compound & space group & functional & result \\
\hline
Li15Au4 & I-43d & r2SCAN meta-GGA & DOS at the Fermi level (SOC included) 0.30 per eV per atom \\
Mn2CoPtN & P4/mmm & r2SCAN meta-GGA & DOS at the Fermi level (SOC included) 0.37 per eV per atom; cohesion energy calculated with SO coupling 4.67 eV/atom \\